Computed values

Within HSE06, substitutional titanium on the tin site (TiSn) in L12 Ni₃Sn in Pm3̄m (with 12.5% titanium) is found to have a DOS within ~0.4 eV of EF of 0.427 states/eV per atom.
Substitutional gallium on the aluminum site (GaAl) (4-fold site) in La₂PdAl₂ intermetallic in C2/m (1-in-12 replacement) was studied in r2SCAN, where its DOS within ~0.4 eV of EF equals 0.748 states/eV per atom.
Within r²SCAN+rVV10, substitutional gallium on the platinum site (GaPt) in PtAg₃ intermetallic in P6̄m2 (1-in-9 replacement) is found to have a DOS within ~0.4 eV of EF of 0.324 states/eV per atom.
Within HISS, Li₃MgW₂Pd₁₈ intermetallic in I4mm is found to have a DOS within ~0.4 eV of EF of 0.418 states/eV per atom and a mixing enthalpy with respect to P4/mmm Mg₂WPd₉ and P4/mmm Li₂WPd₉ of 2.699 meV/atom.
Within PBEsol, TaNb7As2P6 in Cm is found to have a DOS within ~0.4 eV of EF of 0.248 states/eV per atom.
Mo substituting for Zr (site 1 of 2) in ScHfZr6 in P-6m2 (1 in 18) was studied in PBEsol, where its DOS within ~0.4 eV of EF equals 1.062 states/eV per atom.
Within r2SCAN, the barium iridium oxide BaIrO₅ in P1̄ is found to have a DOS within ~0.4 eV of EF of 0.574 states/eV per atom.
the scandium cobalt carbide ScCo₂C in P6₂22 was studied in vdW-DF-cx, where its DOS within ~0.4 eV of EF equals 0.878 states/eV per atom.
A neutral missing carbon atom (Va_C) (next to 2 Ti, 3 V and 1 Zr) in zirconium titanium vanadium carbide ZrTi₂V₃C₆ in P1̄ (calculated in a cell of 24 atoms) was studied in r2SCAN, where its DOS within ~0.4 eV of EF equals 0.403 states/eV per atom.
Within LDA, a neutral Ge vacancy (next to 2 C and 2 Si) in Ge5Si9C2 in Pmm2 (32-atom cell) is found to have a DOS within ~0.4 eV of EF of 0.135 states/eV per atom.
Neutral platinum on the indium site (PtIn) (3-fold site) in BaPtIn₅ intermetallic in P4/mmm (calculated in a cell of 28 atoms) was studied in r²SCAN+SOC, where its DOS within ~0.4 eV of EF equals 0.391 states/eV per atom.
A neutral W vacancy (next to 8 W) in TiW7 in Im-3m (32-atom cell) was studied in r²SCAN-L, where its DOS within ~0.4 eV of EF equals 0.599 states/eV per atom.
A neutral H interstitial in WCo3Ni4 in I4/mmm (32-atom cell) was studied in r2SCAN, where its DOS within ~0.4 eV of EF equals 0.781 states/eV per atom, its spin polarization near the Fermi level equals -42.21 %, its net magnetic moment of the simulation cell (spin only) equals 24.87 μ_B and its maximum site-projected spin moment equals 2.086 μ_B.
Within HSE06, the barium gold aluminum germanide Ba₂Au₄AlGe₃ in P4̄m2 is found to have a DOS within ~0.4 eV of EF of 0.391 states/eV per atom.
Substitutional zirconium on the tantalum site (ZrTa) (site 2 of 2) in Ta₄GaGeC₂ in P6̄m2 (1-in-16 replacement) was studied in mTASK, where its DOS within ~0.4 eV of EF equals 0.355 states/eV per atom.
Within r²SCAN+rVV10, Co2MgAl in I4/mmm is found to have a DOS within ~0.4 eV of EF of 0.750 states/eV per atom.